Computed values

Q: What does rev-vdW-DF2 give for the band of the O-C stretch of CH3 bonded to O (mixed with the skeletal bend at Hf bonded to five O; the 3rd highest in wavenumber of 3 such; one mode per cell) at the reacting site after the step O-H* + Hf(OMe)4 → O-Hf(OMe)3* + MeOH on α-cristobalite SiO2(101) with 4.9 single silanols per nm² (1.6 nm² cell) (remark: such values missed their lab check in r2SCAN+rVV10; the product may have lower forms)?
A: The harmonic frequency is 1032 cm⁻¹.

Task: estimate the r²SCAN+rVV10 result for the band of the symmetric C-H stretch of CH3 bonded to C (3 modes per cell) at the reacting site after the step O-H* + Hf(NEtMe)4 → O-Hf(NEtMe)3* + HNEtMe on Ge(100)-(2×1), with one OH and one H on each dimer, and every OH on the same side of the row (1.3 nm² cell) (remark: the product may have lower forms).
Answer: mean harmonic wavenumber weighted by IR intensity 3005 cm⁻¹, 0→1 transition wavenumber (Morse oscillator estimate) 2876 cm⁻¹ and harmonic frequency with H replaced by D 2160 cm⁻¹

Task: estimate the r²SCAN+rVV10 result for the band of the antisymmetric Hf-O stretch of O bonded to three Hf (mixed with the bend of OH bonded to three Hf; skeletal bend at Hf bonded to three Cl and three O; the 2nd highest in wavenumber of 3 such; one mode per cell) at the reacting site after the step O-H* + HfCl4 → O-HfCl3* + HCl on hydroxylated (001) surface of monoclinic HfO₂ with 7.6 bridging OH groups per nm² (cell covering 1.1 square nanometres) (remark: such values missed their lab check in r2SCAN+rVV10; the product may have lower forms; less sure, as it couples to atoms that were held).
Answer: harmonic frequency 594 cm⁻¹

Task: estimate the HSE06 at r²SCAN's lattice result for a defect pair of an O interstitial defect and a Ga atom occupying a Si lattice site in 4H-SiC (4H polytype, charge +1, Cs symmetry, local vibrational mode: the highest of 3, mainly a stretch of C-O).
Answer: harmonic vibrational frequency 1419 cm⁻¹

Task: estimate the RPBE at r²SCAN's lattice result for a Si atom occupying an In lattice site in c-In₂O₃ (charge +1, S6 symmetry, local vibrational mode: the highest of 3 found about its light atoms, mostly of atoms other than the defect's Si) (remark: its lab check passed, but had no case like this; further local modes may be missing).
Answer: harmonic vibrational frequency 661 cm⁻¹

Task: estimate the ωB97X-D3(BJ) result for gaseous PI3 (name: phosphorus triiodide).
Answer: ω_harm (mode 1 of 6, numbered by increasing wavenumber) 82 cm⁻¹, ω_harm (mode 2 of 6, numbered by increasing wavenumber) 82 cm⁻¹, ω_harm (mode 3 of 6, numbered by increasing wavenumber) 118 cm⁻¹, ω_harm (mode 4 of 6, numbered by increasing wavenumber) 349 cm⁻¹, ω_harm (mode 5 of 6, numbered by increasing wavenumber) 383 cm⁻¹ and ω_harm (mode 6 of 6, numbered by increasing wavenumber) 383 cm⁻¹

Q: What does ωB97X-D3(BJ) give for gaseous Ti(NH2)⁺ (triplet, cation of: amidotitanium)?
A: The ω_harm (mode 1 of 6, numbered by increasing wavenumber) is 526 cm⁻¹, the ω_harm (mode 2 of 6, numbered by increasing wavenumber) is 644 cm⁻¹, the ω_harm (mode 3 of 6, numbered by increasing wavenumber) is 736 cm⁻¹, the ω_harm (mode 4 of 6, numbered by increasing wavenumber) is 1589 cm⁻¹, the ω_harm (mode 5 of 6, numbered by increasing wavenumber) is 3516 cm⁻¹ and the ω_harm (mode 6 of 6, numbered by increasing wavenumber) is 3592 cm⁻¹.

Q: What does ωB97X-D3(BJ) give for gaseous OsO2⁻ (doublet, anion of: osmium dioxide)?
A: The ω_harm (mode 1 of 3, numbered by increasing wavenumber) is 152 cm⁻¹, the ω_harm (mode 2 of 3, numbered by increasing wavenumber) is 953 cm⁻¹ and the ω_harm (mode 3 of 3, numbered by increasing wavenumber) is 1020 cm⁻¹.